- Nb22S36F7 (space group Cm, monoclinic): r2SCAN+rVV10 formation energy -1.52 eV atom⁻¹
- Dy3Se4O12F (space group P63mc, hexagonal): DFT-r2SCAN formation energy -2.23 eV atom⁻¹
- Mg2Ti3Pd17Au6 (space group P-1): DFT-r2SCAN formation energy -0.46 eV atom⁻¹
- ScY2N3 (space group P-3m1, trigonal): r2SCANh formation energy -2.00 eV atom⁻¹
- Ta6OsHfLa4Rb4O28 (space group Cm, monoclinic): r2SCANh formation energy -3.06 eV atom⁻¹
- PtPd2Se3 (space group P42/mbc, tetragonal): DFT-r2SCAN formation energy -0.38 eV atom⁻¹
- BeKSiH5 (space group C2/m, monoclinic): DFT-r2SCAN formation energy -0.16 eV atom⁻¹
- Ti3ScN4 (space group Cmmm, orthorhombic): DFT-r2SCAN formation energy -1.99 eV atom⁻¹
- HfZnN2 (space group R32, rhombohedral): DFT-r2SCAN formation energy -0.98 eV atom⁻¹
- Pd4Y4Lu3 (space group I4/mmm, tetragonal): DFT-r2SCAN formation energy -0.65 eV atom⁻¹
- Mg26O25 (space group R-3, rhombohedral): DFT-r2SCAN formation energy -2.89 eV atom⁻¹
- CdBeF4 (space group I41/amd): DFT-r2SCAN formation energy -3.00 eV atom⁻¹